Computed values

We ran DD-PBE0 on HSE06 geometries on a F–P defect pair ($\mathrm{F_{O}}$–$\mathrm{P_{Si}}$) in zircon-type HfSiO$_4$ (charge state -1, total spin 1/2, approximate point group C1) (remark: this charge is never the stable one) and found that its total spin population on the F atoms is 0.03 electrons, its total spin population on the Hf atoms is 0.04 electrons, its total spin population on the O atoms is 0.37 electrons, its total spin population on the P atoms is 0.51 electrons and its total spin population on the Si atoms is 0.04 electrons.
When the band of the rock of CH3 bonded to N (mixed with the antisymmetric N-C stretch of CH3 bonded to N; the 3rd highest in wavenumber of 3 such; 6 modes per cell) at the reacting site after the step O-H* + HfCp(NMe2)3 → O-Hf(NMe2)3* + CpH on alpha-cristobalite SiO$_2$ (101) surface carrying 4.9 × 10¹⁴ single silanols/cm² (computational cell 1.6 nm² in area) is calculated with rev-vdW-DF2 (remark: not checked against measurements; the product may have lower forms), the infrared intensity per cell for polarization perpendicular to the surface is 10 km/mol.
We ran PBEsol on HSE06 geometries on an O vacancy with added 2 F (charge 0; 1.4 Å into the amorphous HfO2 from the interface; nearest its centre are F at 0.8 Å, F at 1.6 Å and Hf at 1.9 Å) in a stack of amorphous InGa$_3$Zn$_2$O$_8$ capped with amorphous HfO$_2$ (remark: atoms' shifts narrowly missed their lab check; one small model of the interface; includes a wider rearrangement of the stack) and found that its initial-state ΔBE(O 1s) due to the defect (single atom, 3rd highest ΔBE of 3 site types 3.0 Å from defect center) is -0.33 eV, its defect-induced chemical shift of the oxygen 1s binding energy (initial state, one atom, 2nd highest value among 3 environments at 3.0 Å from the defect centre) is -0.07 eV, its initial-state O 1s core-level shift (CLS) in binding energy due to the defect for a single atom at 3.0 Å from its centre (highest in value of 3 inequivalent sites there) is 0.25 eV, its defect-induced initial-state O 1s core-level shift for one atom 3.1 Å from the defect center is -0.49 eV, its defect-induced initial-state Hf 4f core-level shift for one atom 3.1 Å from the defect center is -0.08 eV and its defect-induced initial-state O 1s core-level shift for one atom 3.2 Å from the defect center is -0.21 eV.
When a Se substitutional on C in beta-SiC (charge state +2) is calculated with HSE06 (partly with r2SCAN force constants) + T-matrix (remark: not checked against measurements; the defect's scattering is probably a little low; a charged defect's resonance can depend on the cell's size), the lowest resonant phonon-scattering frequency, sharp or broad, from the scattering phase shifts is 5.4 THz.
When the reaction Zn-O + NH3 → Zn-NH2 + H-O of one molecule with one Zn-O bond in amorphous InGaZnO4 (at one 2.01 Å bond picked as typical, with the attacked Zn bonded to 4 O, and the leaving O to 2 Zn and 2 In at angles of 107°, 118° and 127° to the bond, with the molecule beside it, before it reacts) is calculated with r2SCAN+rVV10 (remark: a learned potential made the glass; other bonds change too), the Zn(attacked)–O(leaving) distance is 2.96 Å, the separation between the Zn under attack and the incoming molecule's N is 2.25 Å, the N–H distance (N from the molecule, H the transferred atom) is 1.11 Å and the distance between the leaving O and the transferred H is 1.42 Å.
We ran r2SCAN on W migration by the vacancy mechanism in V2AlC [P63/mmc] (on Al's site, paired with a vacancy of Al) and found that its W magnetic moment at the saddle point is 0 μ_B, its relaxation volume ΔV$_{rel}$ at the transition state is -0.2 Å3, its d$_{min}$(W-V) at the TS is 2.47 Å and its d$_{min}$(W-Al) at the TS is 2.52 Å.
We ran ωB97M-V/SMD//B3LYP-D4 with no outer waters on [Ca(C$_3$H$_3$O$_4$)(H$_2$O)$_6$]+ (solvent: water) (dodecahedral, singlet, ligand bound by 2 carboxyl O, protonated at carboxyl O; ligand, in any protonation state: malonate) and found that its WBI_min(Ca–O_carboxyl) is 0.05, its Ca–O(ligand carboxyl) Wiberg bond order (max.) is 0.06, its smallest WBI between Ca and a coordinated water molecule is 0.05 and its largest Wiberg index between calcium and any aqua ligand is 0.06.
When an ordered monolayer of the sulfonic acid C4H10O3S (R-SO3H → RSO3* + H*, R = butyl, H* on a surface anion) on bare RuO2(110) (5.1 molecules per nm², 2 per cell) is calculated with rev-vdW-DF2 (remark: r2SCAN+rVV10's magnetism here may be an artefact; not every molecule is bonded to the surface; without spin, though the layer may be magnetic), the number of gauche defects in the chains is 0 per cell, the avg. no. of bonds to substrate is 1 per molecule and the average adsorbate–substrate bond length d(O–Ru) is 2.08 Å.
We ran r2SCAN ΔSCF on r2SCAN+rVV10 geometries on a C atom (bonded to H and 2 O) of intact adsorbed HCOOH on (001)-oriented monoclinic HfO$_2$ after surface hydroxylation (7.6 × 10¹⁴ OH/cm² in bridging sites) (adsorbed at an areal density of 0.95/nm²) (remark: its lab check passed, but had no case like this; at best metastable, as a reacted form is lower; less sure, as electrons probably drifted into a level that the hole pulls down) and found that its E$_B$(C 1s) (adsorbate-free surface E$_{vac}$ = 0, calibrated to one experimental line) is 294.62 eV.
When the reaction Pt(CH$_3$)$_2$(CO)$_2$* → Pt(CH$_2$)(CH$_3$)(CO)$_2$* + H* on Si-terminated PtSi(011) (axes b < a < c) precovered with 5.7 Cl per nm² (slab area 1.58 × 10⁻¹⁴ cm² per cell) is calculated with RPBE//rev-vdW-DF2 (remark: the surface itself rearranges), the transition-state energy referenced to the vapor-phase reactant is 2.79 eV.
When the gas-phase dissociative ionization e⁻ + Si(NMe2)2(OH) → Si(NMe2)(OH) + NMe2⁺ (rearranged) + 2 e⁻ is calculated with r2SCAN-D4//ωB97X-D3(BJ) (remark: not checked against measurements), the reaction threshold energy from thermochemistry at 0 K is 7.89 eV.
We ran r2SCAN on a near-interfacial N-DB (backed by 2 Si, F added) in the Si$_2$N$_2$O/Si(001) stack (z = 4.6 Å into amorphous Si$_2$N$_2$O, with z = 0 at interface 1) (remark: one site in one model; the site was built around H, so may be tight; a lower structure may be missing; not checked against measurements) and found that its reaction energy ΔE for passivation with a reservoir of F$_2$ molecules (Fermi level in the middle of the silicon band gap, negative when exothermic) is -0.92 eV and its reaction energy ΔE of defect + HF → passivated defect + 1/2 H$_2$ (Fermi level at Si midgap, negative when exothermic) is 1.90 eV.
When a Zn atom (bonded to 4 O at 1.95 to 2.17 Å; 4.5 Å from the defect's centre; 0.9 Å into the amorphous InGaZnO4 from the interface) at an O vacancy with 2 N in place of 2 O beside it (charge +5; spin moment 1 μB; 4.0 Å into the amorphous InGaZnO4 from the interface) in a stack of amorphous InGaZnO$_4$ with an amorphous SiO$_2$ overlayer (model #2) is calculated with HSE06 (remark: one small model of the interface; includes a wider rearrangement of the stack; an unsure alignment; atoms move off their sites; the defect has rebonded away from its first site), the ground-state intrinsic atomic orbital charge q$_{IAO}$ of Zn is 1.55 e.
We ran ωB97M-V/SMD//B3LYP-D4 on the In–O cleavage reaction In(OH)$_2$(H$_2$O)–OSi(OH)$_3$ + H$_2$O$_2$ in water (indium silicate cluster model, O–O bond unbroken) (plus 3 explicit H2O, etchant conc. 1 M, route beginning with attachment of the incoming group to the metal) (remark: this method missed its lab check; a structure keeps a stray imaginary mode; includes the metal's uptake of water; the metal may hold too few waters; forms with a further bridge, which can be much lower, were left out) and found that its electronic energy change from the isolated reactants to the fourth TS (cleavage of the indium–oxygen bond) is -65.8 kJ mol⁻¹.
We ran PBE0-D3(BJ)/SMD//B3LYP-D4 on Ge–Ge bond breaking in Ge(OGeH$_3$)(GeH$_3$)$_2$–GeH$_3$ by OH⁻ in aqueous medium, a molecular model of germanium covered by its native oxide (microsolvated by 3 additional H2O, c(etchant) = 1 mol/L, direct path without an adduct) (remark: this method missed its lab check) and found that its complexation free energy at 25 °C (reactant complex minus separated reactants) is 30.7 kJ mol⁻¹, its ΔG of TS2 vs. separated reactants (H transfer, 25 °C) is 86.4 kJ mol⁻¹ and its Gibbs energy ΔG of the post-reactive complex relative to the reactants at infinite separation (25 °C) is 30.3 kJ mol⁻¹.
We ran r2SCAN+rVV10//rev-vdW-DF2 on the surface reaction HI(ads) + F(ads) → HF(ads) + I(ads) on Mo(110) bearing 10.7 preadsorbed F per nm² (slab area 1.12 × 10⁻¹⁴ cm² per cell) (remark: the same calculation in rev-vdW-DF2 missed its lab check on clean surfaces' barriers; the layer has a lower arrangement that the search missed) and found that its change in transition-state energy from the clean surface, with both energies relative to the gas is 0.69 eV.
We ran transition-state theory on RPBE with r2SCAN+rVV10's prefactor on a single P adatom on bare NiSi(010), in the setting Pnma, whose b is the shortest axis (remark: the same calculation in r2SCAN+rVV10 missed its lab check on barriers; probably depends on the cell's size; the thin slab distorts; the surface is metastable, as it has a lower form) and found that its surface-diffusion hop rate per path, lowest-barrier direction, 25 °C is 3.3 s⁻¹, its surface-diffusion hop rate per path, lowest-barrier direction, 100 °C is 980 s⁻¹, its surface-diffusion hop rate per path, lowest-barrier direction, 250 °C is 650000 s⁻¹ and its surface-diffusion hop rate per path, lowest-barrier direction, 400 °C is 2.4e+07 s⁻¹.
We ran RPBE on r2SCAN geometries on In on N's site in Nb4N3 [I4/mmm] (the lowest of the inequivalent sites) (remark: not checked against measurements) and found that its E$_{sol}$(In) vs. bulk In and N$_2$ is 9.29 eV.
When Zr diffusion along the Σ11 (113)[1-10] symmetric tilt grain boundary in fcc Rh is calculated with PBEsol (remark: the same calculation in r2SCAN missed its lab check), the diffusion barrier of the Zr_RhV_Rh pair along [1$\bar{1}$0] is 1.75 eV and the diffusion barrier of the Zr_RhV_Rh pair along [33$\bar{2}$] is 2.57 eV.
We ran binary-encounter-Bethe (BEB) theory on G0W0 levels//ωB97X-D3(BJ) on gaseous AlFBr (name: bromofluoroaluminium) (remark: not checked against measurements) and found that its total electron-impact ionization cross section at 70 eV is 8.11 Å², its total electron-impact ionization cross section at 100 eV is 7.74 Å², its total electron-impact ionization cross section at 200 eV is 6.02 Å², its total electron-impact ionization cross section at 500 eV is 3.51 Å² and its total electron-impact ionization cross section at 1000 eV is 2.12 Å².
When a surface Ga atom (bonded to 3 O, and to F of the adsorbate; 0.1 Å below the adsorbate-free surface's top heavy atom; Ga-O 1.76 to 1.87 Å, Ga-adsorbate F 1.97 Å) beside reacted HF (split into F (on Ga) and H (on O)) on bare β-Ga2O3(010) (coverage 0.73 per nm²) is calculated with HSE06 ΔSCF on r2SCAN+rVV10 geometries (remark: its lab check passed, but had no case like this; the surface is metastable, as it has a lower form; other products may be lower), the Ga 2p3/2 binding energy shift relative to the substrate peak is 0.27 eV.
When a surface Zn atom (bonded to 3 O, and to 2 O of the adsorbate; level with the adsorbate-free surface's top heavy atom) beside reacted acetylacetone (enol) (split into C5H7O2 (on Zn) and H (on O)) on bare wurtzite ZnO(10-10) (coverage 0.75 per nm²) is calculated with PBEsol ΔSCF on r2SCAN+rVV10 geometries (remark: other products may be lower), the Zn 2p3/2 binding energy shift relative to the substrate peak is 0.33 eV.
We ran r2SCAN+rVV10 on an individual Zr atom on the (100) surface of Au (remark: this method missed its lab check on barriers; the adatom is metastable, as it's lower once it enters or rearranges the surface) and found that its lowest hopping diffusion barrier is 1.410 eV and its exchange diffusion barrier with a surface atom is 0.046 eV.
When randomly placed Ti atoms on Al sites in Al2Ti [Cmmm] (6.2 per 100 lattice sites, or 9% of the Al sites, begun with parallel moments) is calculated with PBEsol (remark: relaxed without spin), the root-mean-square displacement of atoms from their ideal lattice positions is 0.04 Å and the largest principal strain against the perfect crystal at equal volume, in any cell, uncertain by up to 2 points is 0.8 %.
We ran r2SCAN+rVV10 on the etch step F2(g) → F (on the site's neighbour Si) + F (on the site's neighbour Si), with the surface's Si-Si and Si-Si parted (the first reaction of F2 near the C-Si back bond of (*Si)2(*SiH)CH; C in place of the reacting Si atom) on hydrogen-passivated Si(100)-2×1 surface with one hydrogen atom on each dimer atom (simulation box with 1.18 nm² in-plane area) (remark: this method missed its lab check on barriers; another bond may react more easily; no saddle was found) and found that its ΔE‡ relative to the initial state of the path is 0.00 eV.
When the etch step (*N)2(*NH)ZrF + HF(g) → (*N)2ZrF2···*NH2 (HF adding across the Zr-N back bond (to *NH); Zr in place of the reacting Si atom; the site also has a dative bond to *NH) on β-Si$_3$N$_4$(0001) surface with 6.0 NH$_2$ groups and 6.0 NH groups per nm² (simulation box with 1.50 nm² in-plane area) is calculated with transition-state theory on RPBE//r2SCAN+rVV10 (remark: r2SCAN+rVV10 missed its lab check on barriers), the base-10 logarithm of the reaction rate in s⁻¹ per unoccupied site, starting from the gaseous reactant at 1 Torr and 250 °C is -0.3, the base-10 logarithm of the reaction rate in s⁻¹ per unoccupied site, starting from the gaseous reactant at 1 Torr and 600 °C is 1.1, the log10 of the forward rate constant (s⁻¹) at 25 °C, starting from the adsorbed reactant is 0.6, the log10 of the forward rate constant (s⁻¹) at 250 °C, starting from the adsorbed reactant is 6.1 and the log10 of the forward rate constant (s⁻¹) at 600 °C, starting from the adsorbed reactant is 9.0.
When a Tc substitutional on Si in zinc blende SiGe [F$\bar{4}$3m, No. 216] (an ordered alloy, charge 0, spin 1/2, about D2d symmetry, nucleus: Ge with 4 Si at 2.40 to 2.41 Å, 6.06 Å from the atom with the most spin, mean of 8 alike) is calculated with PBEsol on HSE06 geometries (remark: another electronic state than HSE06's; not a gapped ground state in this method), the atomic spin population (Voronoi partitioning) is 0.002 electrons.
We ran harmonic transition-state theory on RPBE//rev-vdW-DF2 on SiH$_4$* → SiH$_3$* + H* on a CoSi(100) slab (Co/Si-terminated) with a preadsorbed EtCp coverage of 1.9 nm⁻² (slab area 1.56 × 10⁻¹⁴ cm² per cell) (remark: the saddle has no imaginary mode on a rigid slab; the saddle is mainly another motion than the bond's breaking) and found that its lg(k$_{rev}$/s⁻¹) at 300 °C, site-normalised, unit coverages is 10.5 and its log10 of the reactive sticking probability at 300 °C, assuming no blocking by the layer is -0.1.
When the ligand transfer F* + AlH(CH3)2 → H* + AlF(CH3)2, which hands H to a top Zr atom (originally bonded to 5 F and 3 O) on fluorine-terminated m-ZrO$_2$($\bar{1}$11) with a F surface density of 18.0 nm⁻² (periodic surface cell, 1.33 nm² in area) is calculated with r2SCAN+rVV10 (remark: this method missed its lab check on barriers; a higher saddle may lie on the way; a lower path may exist; the saddle may be that of another motion; the starting site has a lower form; the surface is metastable, as it has a lower form), the intrinsic activation energy (relative to the adsorbed reactant) is 0.82 eV, the energy of the TS referenced to the separated reactants is -0.90 eV and the reverse barrier from the adsorbed products is 0.27 eV.
We ran r2SCAN+rVV10 on Mg cluster with 6 atoms on Al(111) (minimum-energy piled-up or vertical arrangement) and found that its shortest intracluster Mg–Mg distance is 2.94 Å, its minimum distance to surface Al atoms is 2.78 Å, its net Hirshfeld spin moment of the cluster is 0.0 μ_B and its adhesion energy relative to the free cluster frozen in its supported geometry (positive = bound) is 6.91 eV.
When an O atom (bonded to 1 In and 2 Ga; 2.39 Å from the defect) at an O vacancy (charge 0; the missing O was bonded to 1 In and 2 Ga; nearest metals Ga at 1.5 Å, In at 1.8 Å, Ga at 2.3 Å, Ga at 3.2 Å and Ga at 3.4 Å) in indium gallium oxide (amorphous, 1 In per 5 Ga) is calculated with HSE06 on r2SCAN geometries (remark: such values missed their lab check; a learned potential made the glass), the electric quadrupole coupling constant C_Q of the O-17 nucleus is 5.74 MHz.
When WNi4 [I4/m] ((001) top surface, current in that plane and perpendicular to [100], single crystal with fully diffuse surfaces) is calculated with r2SCAN + a Boltzmann size-effect model (remark: not checked against measurements; its bulk resistivity comes from a calculation that missed its lab check), the thin-film resistivity at 295 K and 5 nm thickness is 51.6 micro-ohm cm, the thin-film resistivity at 295 K and 10 nm thickness is 41.8 micro-ohm cm and the thin-film resistivity at 295 K and 20 nm thickness is 36.9 micro-ohm cm.